compound & space group & system & measured & functional & remark & result \\
\hline
CdHgZnTe3 & Imm2 & neutral Zn-on-Cd antisite, 30-atom cell, from the pure elements & - & DFT (PBE) & - & formation energy 0.01 eV \\
(1 0 0) C1 Ge2 Si3 surface & #44 & thickness t = 5.4 Å & - & DFT (PBEsol) & - & surface energy 1.23 J/m2 \\
Ca2 Fe1 Mn1 Si2 & #115 & Ni-for-Fe substitution, 1/4 substitution & - & DFT (PBEsol) & - & density of states within about 0.4 eV of the Fermi level 0.695 states/eV per atom; spin polarisation near the Fermi level -16.63 %; net spin moment of the cell 10.51 μB; largest spin moment on one atom 2.058 μB \\
Hf2GaSb3 & P-4m2 & neutral Sb vacancy (8-fold site), 24-atom cell, from the pure elements & - & MACE-MPA-0 (machine-learned potential) & - & formation energy 1.91 eV \\
(1 0 0) barium tritelluride surface & #113 & thickness t = 15.8 Å & - & HSE06 hybrid DFT & doubtful: the k-mesh, or the interpolation on it, may be too coarse & calculated band gap 1.41 eV \\
C2 N3 Zr5 & #166 & neutral vacancy on the N sublattice (site 2 of 2), 40-atom simulation cell & - & DFT (PBE) & - & mean outward shift of the defect site's first shell of neighbours 0.058 Å; largest shift of a host atom 0.064 Å \\
zirconium dioxide & - & thin (001)-oriented layer, ~8 Å thick, outermost Zr replaced by Sn & - & DFT (PBEsol) & - & calculated smallest direct gap 1.603 eV \\
Sc2Y3AlN6 & P2/m & neutral Y vacancy (site 1 of 2), 24-atom cell & - & DFT-LDA & doubtful & net spin moment of the cell 0.057 μB; largest spin moment on one atom 0.026 μB \\
Mo1 Se1 Te1 & - & Br-for-Te substitution (site 1 of 2) in a sheet, Br doping level: 8.33% & - & DFT (PBEsol) & doubtful & work function 4.73 eV \\
As1 B1 Ga1 N1 & #187 & - & - & PBE+D3(BJ) & doubtful & static dielectric constant 16.2 \\
Cd4 Hg1 Mg2 Te8 Zn1 & #44 & - & - & PBE0@PBE & - & calculated band gap 2.01 eV \\
hafnium titanate & #109 & - & HfTiO4 (orthorhombic, Pbcn): optical gap 3.42 eV (film, annealed, indirect allowed transition, XPS Hf:Ti 0.38:0.62, optical absorption) & HSEsol & - & calculated band gap 3.89 eV \\
Al1 Ga1 In2 P4 & #8 & - & Al0.25Ga0.25In0.5P (alloy, F-43m): band gap 2.25 eV (disordered alloy, at direct-indirect crossover composition) & RPBE & - & calculated band gap 1.39 eV \\
alpha-LiAlO2 & R-3m & (11-20) surface, 8.5 Å film & - & DFT (PBE) & - & surface energy 1.94 J/m2 \\
(1 1 0) cubic aluminum nitride surface & #216 & thickness t = 15.5 Å & - & revPBE+D3(BJ) & doubtful: it includes the strain energy of another functional's geometry & surface energy 2.93 J/m2 \\
Sb2 Ti1 Zn1 & #160 & free-standing 2D crystal, 3-layer stack & - & optB88-vdW & doubtful & electron affinity 4.50 eV \\
BeCdO2 & Pmn21 & - & - & GW (G0W0@PBE) & - & calculated band gap 2.04 eV \\
Mo1 S1 Se3 W1 & - & free-standing 2D crystal & - & r2SCAN meta-GGA & doubtful & ionization energy 5.40 eV \\
CdMgZn2S4 & P3m1 & neutral Mg vacancy, 32-atom cell & - & DFT (PBEsol) & - & mean outward shift of the defect site's first shell of neighbours -0.069 Å; largest shift of a host atom 0.078 Å \\
Al1 In1 O3 & #155 & - & - & MACE-MPA-0+D3(BJ) (machine-learned potential) & - & bulk modulus 194 GPa \\
ZnSiN2 & P3m1 & (11-20) surface, 7.7 Å film & - & MACE-MPA-0+D3(BJ) (machine-learned potential) & - & surface energy 1.45 J/m2 \\
La1 Pt5 & #191 & Cu-for-Pt substitution (6-fold site), Cu doping level: 6.67% & - & DFT (PBE) & - & lattice constant a 5.441 Å; lattice constant c 4.409 Å; mean distance from the doped site to its 6 nearest neighbours 2.688 Å; change in volume per atom -0.795 % \\
As3 Se1 Zr2 & #99 & S-for-Se substitution, 1/4 substitution & - & DFT (PBE) & - & density of states within about 0.4 eV of the Fermi level 0.246 states/eV per atom \\
NaCl-type thallium(I) bromide & - & - & TlBr (Pm-3m): formation enthalpy -0.898 eV/atom (single crystal, 298 K) & PW91 & doubtful: it includes the strain energy of another functional's geometry & formation energy -0.94 eV/atom \\